Computed values

pristine Al(111) slab, band of the antisymmetric Hf-Cl stretch of Cl bonded to Hf (2 modes per cell) at the reacting site after the step HfCl4 → HfCl3* + Cl*, 1.1 nm² surface cell | DFT (PBEsol) (remark: not checked against measurements; the product may have lower forms) | integrated IR absorption intensity per cell, polarised along the surface normal 3.1 km/mol
amorphous SiO2 slab bearing 4.1 OH per square nanometer of surface, band of the bend of OH bonded to Si (mixed with the antisymmetric N-C stretch of CH3 bonded to N; the highest in wavenumber of 3 such; one mode per cell) at the reacting site after the step O-H* + SiMe2(NMe2)2 → O-SiMe(NMe2)2* + CH4, 1.5 nm² surface cell | r2SCAN+rVV10 (remark: not checked against measurements; one small patch, and a learned potential made the glass; the product may have lower forms) | integrated IR absorption intensity per cell, polarised along the surface normal 17 km/mol
(111)-oriented bixbyite In2O3 with a hydroxylated surface (bridging OH: 3.4 nm⁻²), band of the O-H stretch of weakly hydrogen-bonded OH bonded to three In (the higher in wavenumber of 2 such; one mode per cell) at the reacting site after the step O-H* + HfCl4 → O-HfCl3* + HCl, 1.8 nm² surface cell | rev-vdW-DF2 (remark: not checked against measurements; noisy force constants; the product may have lower forms) | integrated IR absorption intensity per cell, polarised along the surface normal 89 km/mol
hydroxylated alpha-Al2O3 (0001) carrying 15.3 × 10¹⁴ bridging OH/cm², band of the antisymmetric C-H stretch of CH3 bonded to N (the higher in wavenumber of 2 such; 2 modes per cell) at the reacting site after the step O-H* + SiMe2(NMe2)2 → O-SiMe2(NMe2)* + HNMe2, 1.4 nm² surface cell | DFT (PBEsol) (remark: not checked against measurements; the product may have lower forms; rough, from few k-points) | absolute IR intensity A per cell (E ∥ surface, both directions summed) 13 km/mol
Si(110), with one H on each top Si atom, band of the Mo-Cl stretch of Cl bonded to Mo (mixed with the motion of the slab's own bonds; one mode per cell) at the reacting site after the step Si-H* + MoO2Cl2 → Si-MoO2Cl* + HCl, 1.3 nm² cell | DFT (PBEsol) (remark: not checked against measurements; a dipole slope is far from the other methods'; the product may have lower forms) | integrated IR absorption intensity per cell, polarised along the surface normal 8.8 km/mol
clean AlN(10-10), band of the scissor of NH2 bonded to Al and N (one mode per cell) at the reacting site after the step N2H4(g) → N2H3* + H* (at two bonded surface atoms (bare Al and bare N)), 1.2 nm² cell | DFT (PBEsol) (remark: not checked against measurements; the product may have lower forms) | integrated IR absorption intensity per cell, polarised along the surface normal 9.4 km/mol
β-Si3N4(0001) with 6.0 NH2 and 6.0 NH per nm², band of the wag of NH2 bonded to Hf and Si (one mode per cell) at the reacting site after the step N-H* + Hf(NMe2)4 → N-Hf(NMe2)3* + HNMe2, 1.5 nm² cell | DFT (PBEsol) (remark: not checked against measurements; the product may have lower forms) | integrated IR absorption intensity per cell, polarised along the surface normal 20 km/mol
dimerized Ge(100) slab (2×1 reconstruction, one terminal H per dimer atom), band of the umbrella of CH3 bonded to C (mixed with the wag of CH2 bonded to C and N; 3 modes per cell) at the reacting site after the step Ge-H* + Hf(NEtMe)4 → Ge-Hf(NEtMe)3* + HNEtMe, 1.3 nm² surface cell | DFT (PBEsol) (remark: not checked against measurements; the product may have lower forms) | integrated IR absorption intensity per cell, polarised along the surface normal 18 km/mol